crystal & case & functional & remark & Fermi-referenced Mo 3d5/2 XPS binding energy calibrated to a single measured peak [eV] & E$_{B}$(Mo 3d5/2) − E$_{B}$(substrate Mo 3d5/2) [eV] \\
\hline
adsorbate-free Mo(110) & surface Mo atom (bonded to 10 Mo, and to Cl of the adsorbate; level with the adsorbate-free surface's top heavy atom; one of 5 alike) beside reacted SiH2Cl2 (split into SiH2 (on Mo) and 2 × Cl (on Mo)), at a coverage of 0.89/nm² & RPBE ΔSCF on r2SCAN+rVV10 geometries & its lab check passed, but had no case like this; other products may be lower & 227.74 & -0.16 \\